transition state of the gas-phase reaction Hf(N(CH3)2)3Cp + cyclo[OSiH2OSiH2] → Hf(OSiH2OSiH2N(CH3)2)(N(CH3)2)2Cp, singlet path, step 2 of 2; second reactant: a molecular model of a siloxane ring of two Si; surface modeled: silica by ωB97X-D3(BJ) -> Si–N separation for the bond created by the reaction 1.87 Å, Mayer bond order of the Si–N bond formed in the reaction 0.77
transition state 1 of the Si(NH2)2F-NHSiH3 + H2PO4⁻ reaction in water (Si-N cleavage, silicon nitride cluster model), 3 further explicit waters, etchant at 1 mol/L, associative path; at this point: Si-O forms and H transfer by B3LYP-D4/C-PCM -> d(Si–N) for the bond to the leaving group 1.710 Å, modulus of the imaginary frequency ωi 124 cm⁻¹, Si-O distance (forming bond) 2.316 Å, angle between the incoming and leaving groups at the reaction center 80 degrees
third transition state for Si–N bond breaking in aqueous silicon nitride etching by H2O with the aid of H3PO4 (cluster model Si(OH)2F-NHSiH3), 3 further explicit waters, etchant at 1 mol/L, associative path; at this point: H transfer by B3LYP-D4/C-PCM -> d(Si–N) for the bond to the leaving group 1.867 Å, modulus of the imaginary frequency ωi 539 cm⁻¹
second TS of Si-N bond scission by HF in aqueous solution (Si(OH)3-NHSi(OH)3 cluster model of silicon nitride), 3 further explicit waters, etchant at 1 mol/L, associative path; at this point: Si-N breaks by B3LYP-D4/C-PCM -> d(Si–N) for the bond to the leaving group 2.414 Å, modulus of the imaginary frequency ωi 141 cm⁻¹
first intermediate in the aqueous cleavage of the Si-N bond of Si(NH2)2F-NHSiH3 (a cluster model of silicon nitride) by water (helped by acetic acid), 3 further explicit waters, etchant at 1 mol/L, associative path; at this point: adduct by B3LYP-D4/C-PCM -> d(Si–N) for the bond to the leaving group 1.721 Å, new-bond length d(Si–O) 1.875 Å, angle between the newly formed bond and the leaving-group bond 89 degrees
the fourth transition state in the aqueous cleavage of the Si-N bond of Si(OSiH3)2(NH2)-NHSiH3 (a cluster model of silicon oxynitride) by HF2⁻, 3 further explicit waters, etchant at 1 mol/L, associative path; at this point: H transfer by B3LYP-D4/C-PCM -> d(Si–N) for the bond to the leaving group 2.026 Å, modulus of the imaginary frequency ωi 911 cm⁻¹
second transition state for cleavage of the Si-N bond in the silicon nitride cluster model Si(NH2)3-NHSiH3 by aqueous H2PO4⁻, 3 further explicit waters, etchant at 1 mol/L, associative path; at this point: H transfer by B3LYP-D4/C-PCM -> d(Si–N) for the bond to the leaving group 1.897 Å, modulus of the imaginary frequency ωi 909 cm⁻¹
fourth transition state in the aqueous cleavage of the Si-N bond of Si(OH)3-NH2 (a cluster model of silicon nitride) by F⁻, 3 further explicit waters, etchant at 1 mol/L, associative path; at this point: Si-N breaks by B3LYP-D4/C-PCM -> d(Si–N) for the bond to the leaving group 2.435 Å, modulus of the imaginary frequency ωi 160 cm⁻¹